Computed values

compound, symmetry, case, functional, remark, result
InPF6, R-3m, -, HSE06, -, "computed smallest direct band-gap energy Eg,dir 6.01 eV; computed electronic band gap Eg with SOC included 5.66 eV"
HfMo31S64, P-6m2, -, r²SCAN+rVV10, -, net magnetization 0.00 μ_B/atom
Mg2SnSiN4, I-42m, -, r2SCAN, -, shear elastic modulus 87 GPa; tensile modulus 221 GPa
NaCN2H, Pbcm, -, PBE0, -, net magnetization 0.00 μ_B/atom
(11-21)-oriented Zr3Cu4Ge2 surface, P-62m, -, r2SCAN, -, ΔE_ads of undissociated H2O at the r²SCAN level -1.14 eV
(102)-oriented Be2SnGeP4 surface, I-4, -, r2SCAN, -, surface energy 1.08 J m-2
delta-Ga2O3, -, -, NEVPT2, -, position of the Cr³⁺ ⁴T_2 absorption band 2.236 eV; E(⁴T_1(F)) of Cr³⁺ 3.27 eV
LuScO2, R-3m, -, r²SCAN+rVV10, -, heat of formation -3.18 eV/atom
CuTi16Sn3O40, P1, -, HSEsol, the magnetic order is undecided, net magnetization 0.05 μ_B/atom
CuGeAsTe, R3m, "neutral Te vacancy, Te-rich", r²SCAN+rVV10, -, formation enthalpy 1.74 eV
ScS2, P2_1/c, spin-restricted, r²SCAN+rVV10, -, calculated density 3.46 g/cc; cohesive energy of the solid 5.15 eV/atom
(103)-oriented YFe2Ge2 surface, I4/mmm, -, r2SCAN, "on (103), O next to Y, H to Ge and Y", r2SCAN E_act for H2O_ads dissociation 0.74 eV; r2SCAN dissociative adsorption energy of H2O (adjacent fragments) -0.70 eV; ETS for H2O dissociation in r2SCAN -0.089 eV